DFT results

LAK on r²SCAN geometries gives an O atom (bonded to 1 In and 2 Ga; 3.32 Å from the defect) at interstitial H (charge +1; as a hydroxyl; nearest metals Ga at 2.3 Å, In at 2.8 Å, In at 2.9 Å, In at 3.2 Å and In at 3.3 Å) in amorphous InGaZnO4 of low density (5.53 g/cm³) (remark: such values missed their lab check; a learned potential made the glass) a ¹⁷O quadrupole coupling constant (C_Q) of 4.41 MHz.
RPBE//rev-vdW-DF2 gives CFO(ads) → CF(ads) + O(ads) on the Ru(0001) surface (remark: not checked against measurements) a ΔE of reaction with adsorbates at infinite separation of -0.73 eV.
transition-state theory on HSE06-D3(BJ)//r²SCAN+rVV10 gives MoOCl4 adsorbed on alpha-cristobalite SiO2(101) with 4.9 surface hydroxyls per nm² present as single silanols (cell footprint 1.63 nm²) (remark: not checked against measurements) an Arrhenius desorption activation energy of the intact molecule at 250 °C of 0.89 eV, a base-10 logarithm of the rate constant for desorption of the intact molecule in s⁻¹ at 150 °C of 6.8, a base-10 logarithm of the rate constant for desorption of the intact molecule in s⁻¹ at 250 °C of 8.8, a base-10 logarithm of the rate constant for desorption of the intact molecule in s⁻¹ at 350 °C of 10.2 and a base-10 logarithm of the rate constant for desorption of the intact molecule in s⁻¹ at 450 °C of 11.1.
r2SCAN meta-GGA predicts that copper (Cu) [Fm-3m] (constant hydrostatic P = −2 GPa, tension ∥ [100], other σ_ij relaxed, σ and ε referenced to the state under P alone) (remark: past the first instability in r2SCAN) has a lateral strain in the [010] direction at 37.5% elongation of -6.2 %, a lateral strain in the [010] direction at 40% elongation of -6.4 % and a lateral strain in the [010] direction at 42.5% elongation of -6.5 %.